Simulation summary

Crystal & Symmetry & Functional & Lowest optical-branch frequency at the BZ center (negative for an imaginary mode) [cm^-1] \\
\hline
Pb5SSe3Te & I4mm, no. 107 & PBEsol & -35.63 \\